Crystal; System; Functional; Remark; Stable charge state q for E_F anywhere in the SnO band gap [e]
interstitial H near the interface of amorphous Al2O3 on SnO(001); in SnO, 5.3 Å from interface 2, +1 charge state attached to 1 O, -1 charge state attached to 2 Sn; HSE06+D3(BJ); "one site in one model; shallow levels aren't counted"; 1